VCr₂C₂ in Cmc2₁; r2SCAN; DOS near E_F (about ±0.4 eV) 0.715 states/eV per atom; Cr₃C₂–V₃C₂ mixing energy (Cmcm endmembers as reference) -12.40 meV/atom
Ta₁₁Nb in Cmmm, point defect Pb_Ta (site 2 of 5), doped with 9.09% lead; HSE06; DOS near E_F (about ±0.4 eV) 0.687 states/eV per atom
NiSnSb in R3̄m, point defect Pb_Sb, 1 out of 8; HSE06 (remark: doubtful); substitution energy E_sub 0.26 eV
Ta₃Si₂ in P4/mbm, point defect Hᵢ⁰, 30-site supercell; HISS; DOS near E_F (about ±0.4 eV) 0.384 states/eV per atom